DFT results

formula & space group & case & lab value & method & calculated band gap [eV] \\
\hline
CsRb$_2$AsO$_4$ & I$\bar{4}$2m, no. 121 & keeping the CsK$_2$AsO$_4$ lattice & - & HSE & 5.3 \\
Ru & Pm-3n & - & Ru (hexagonal, P63/mmc): band gap = 0 eV (a metal, no gap) & PBEsol+DMFT & 0.0 \\
VPt$_2$Se$_3$Te$_3$ & Cm, no. 8 & - & - & HSE & 0.0 \\
C6H18AlCl3N2 & Pnma & +1% uniaxial strain along [100] & - & B1WC & 7.3 \\